DFT results

## Fr2NaYbCl6 (space group Fm-3m)
r2SCAN+rVV10 results
magnetic moment: 0.0 μB/atom

## Ra2PoSe2 (space group I4/mmm, tetragonal)
r2SCAN shifted to the HSE06 gap+SOC results
refractive index at long wavelengths: 2.58
electronic permittivity: 6.64
refractive index at 589 nm: 2.92
birefringence at long wavelengths: 0.644
birefringence at 589 nm: 0.927
onset of direct absorption at 1 per μm: 2.13 eV

## TiTe5 (space group Cm)
r2SCAN+rVV10 results
hole mass (along a): 0.13 m_e
hole mass (along b): 0.36 m_e
hole mass (normal to the ab plane): 12 m_e

## CoZn2Br6 (space group Ibam, orthorhombic)
r2SCAN+U+rVV10 results
hole mass (along c): 4.5 m_e
hole mass (along b): 4.8 m_e
hole mass (along a): 13 m_e

## PbRb2Cl2F4 (space group I4/mmm, tetragonal)
r2SCAN+rVV10 results
electron density of states mass: 0.96 m_e
effective density of conduction states at 300 K: 2.4e+19 per cm³
distance to the next conduction band: 3.82 eV
hole mass: 16 m_e
hole density of states mass: 23 m_e
effective density of valence states at 300 K: 2.7e+21 per cm³

## InB4O7 (space group Pmn2_1, orthorhombic)
r²SCAN results
formation energy: -2.3 eV/atom

## YPtCuGa2 (space group P4/nmm)
r²SCAN results
states at the Fermi level per eV per atom of its element (Y 4d): 0.91
states at the Fermi level per eV per atom of its element (Pt 5d): 0.32
states at the Fermi level per eV per atom of its element (Cu 3d): 0.13
states at the Fermi level per eV per atom of its element (Ga 4s): 0.045
states at the Fermi level per eV per atom of its element (Ga 4p): 0.57

## SrTcO3 (space group Pnma)
HSE06 results
calculated band gap: 2.7 eV

## AlNi4Ge3 (space group Cm, monoclinic)
r²SCAN results
reflectance (450 nm): 44 %
reflectance (550 nm): 51 %
reflectance (633 nm): 53 %
reflectance (650 nm): 53 %

## FeNaKCl4 (space group P2_1, monoclinic)
r2SCAN+U+rVV10 results
electron effective mass: 27.00 m_e

## Ca2Te3O8 (space group P-1, triclinic)
r²SCAN results
energy above hull: 18 meV/atom
cohesive energy: 4.48 eV/atom
density: 4.67 g/cm³
formation energy with spin-orbit coupling: -1.875 eV/atom

## Mg3BiN (space group Pm-3m)
r2SCAN+SOC results
valence split off energy: 1.42 eV
valence spin splitting: 0.00 meV
valence spin splitting coefficient α: 0.00 eV Å
conduction spin splitting: 0.00 meV
conduction spin splitting coefficient α: 0.00 eV Å

## Li2CsICl2 (space group P2_1/m, monoclinic)
r2SCAN+rVV10 results
field gradient Vzz (Cs): 2.07 ×10²¹ V/m²
field gradient's asymmetry (Cs): 0.80
quadrupole coupling size (Cs): 0.172 MHz
highest NQR line (Cs): 0.034 MHz
field gradient Vzz (Li): -0.13 ×10²¹ V/m²
field gradient's asymmetry (Li): 0.82

## Ca3Rh2Zn9 (space group Immm)
r²SCAN results
absorption of a small sphere in water (400 to 700 nm): 23 μm²/μm³
absorption of a small sphere in water (700 to 1350 nm): 4.0 μm²/μm³

## PuTlBr4 (space group C2/m, monoclinic)
r2SCAN+rVV10 results
hole mass (along b): 22 m_e

## NiCoLa4 (space group P2_1/m, monoclinic)
r²SCAN results
nearest neighbours (Co–Ni): 2.51 Å
nearest neighbours (La–Co): 2.55 Å
nearest neighbours (La–Ni): 2.60 Å

## NiZnGe2O6 (space group P2_1/c, monoclinic)
r2SCAN+U results
formation energy: -1.7 eV/atom

## SnNaP (space group P6_3mc, hexagonal)
r2SCAN+rVV10 results
elastic constant (C11): 90.2 GPa
elastic constant (C12): 21.1 GPa
elastic constant (C13): 17.2 GPa
elastic constant (C33): 46.5 GPa
elastic constant (C44): 15.6 GPa

## GaAu3Ba2 (space group Pmm2, orthorhombic)
r²SCAN results
shear modulus: 17.4 GPa
Young's modulus: 46.6 GPa
Poisson ratio: 0.34
density: 9.19 g/cm³
hydrostatic bulk modulus: 46.3 GPa
universal anisotropy index: 0.34

## Hg2SrCs3F9 (space group P-3m1, trigonal)
r²SCAN results
distance to the next valence band: 0.00 eV

## WScCa2O6 (space group P2_1/c, monoclinic)
HSE06 results
sizes of the largest moments within atomic spheres (W): 0.42 μB

## C15H12MoN2O6 (space group P-1, triclinic)
r2SCAN+rVV10 results
mean Bader basin volume (N): 12.9 Å³
mean Bader basin volume (H): 6.0 Å³
mean Bader basin volume (Mo): 9.5 Å³
mean Bader basin volume (C): 9.6 Å³
mean Bader basin volume (O): 16.1 Å³

## Nb2Pd (space group P4/nmm)
r²SCAN results
states at the Fermi level: 0.76 per eV per atom

## InZrY2N (space group P4/mmm, tetragonal)
r²SCAN results
mean Bader basin volume (Y): 16.4 Å³
mean Bader basin volume (Zr): 19.8 Å³
mean Bader basin volume (In): 37.4 Å³
mean Bader basin volume (N): 14.7 Å³

## YNdBr5 (space group P2_1/m, monoclinic)
r2SCAN+rVV10 results
hole mass (along b): 1.9 m_e
hole mass (along c): 42 m_e

## AmFr2O4 (space group I4/mmm, tetragonal)
r²SCAN results
electron density of states mass: 8.4 m_e
effective density of conduction states at 300 K: 6.1e+20 per cm³
distance to the next conduction band of its spin: 0.19 eV
hole mass: 4.9 m_e
hole density of states mass: 7.3 m_e
effective density of valence states at 300 K: 5e+20 per cm³

## C4H4O5N (space group P-1, triclinic)
r2SCAN+rVV10 results
elastic constant (C24): 1.2 GPa
elastic constant (C25): -3.8 GPa
elastic constant (C26): -10.9 GPa
elastic constant (C34): 19.1 GPa
elastic constant (C35): 8.6 GPa
elastic constant (C36): 1.1 GPa

## InIr5Ca2Si2 (space group P4/mbm, tetragonal)
r²SCAN results
unscreened plasma energy of free electrons: 3.73 eV
least unscreened plasma energy over polarisations: 2.77 eV
lowest plasmon: 18.21 eV
plasmonic quality −ε1/ε2 at 633 nm: 0.10
sunlight absorbed by an opaque piece: 42 %
daylight through a 10 nm film: 28 %

## CrLi6Br8 (space group I4/mmm, tetragonal)
r2SCAN+U results
volume: 22 Å³/atom

## Ba2GaGe3 (space group Fmmm)
r²SCAN results
states at the Fermi level per eV per atom of its element (Ba 5d): 0.54
states at the Fermi level per eV per atom of its element (Ga 4s): 0.12
states at the Fermi level per eV per atom of its element (Ga 4p): 0.39
states at the Fermi level per eV per atom of its element (Ge 4s): 0.13
states at the Fermi level per eV per atom of its element (Ge 4p): 0.35

## GaLa2Sb (space group Cmcm, orthorhombic)
r2SCAN+rVV10 results
unscreened plasma energy of free electrons: 2.02 eV
least unscreened plasma energy over polarisations: 0.76 eV
lowest plasmon: 13.05 eV
sunlight absorbed by an opaque piece: 58 %
daylight through a 10 nm film: 32 %
width of hyperbolic range: 0.07 eV

## Pd5YCaAs2 (space group P4/mmm, tetragonal)
r²SCAN results
nearest neighbours (Pd–As): 2.44 Å
nearest neighbours (Ca–Pd): 2.93 Å
nearest neighbours (Pd–Pd): 2.93 Å
nearest neighbours (Y–Pd): 3.21 Å